Compound, Method, Remark, ΔEr (each adsorbed species calculated separately) [eV]
surface reaction CH2CO_ads → CH2C_ads + O_ads on single-crystal Rh(111), RPBE//rev-vdW-DF2, not checked against measurements, -0.20
scission of surface-bound CCCCC into surface-bound CCCC and a carbon adatom on the Al/Ir termination of IrAl(110), optB88-vdW//rev-vdW-DF2, not checked against measurements, 0.47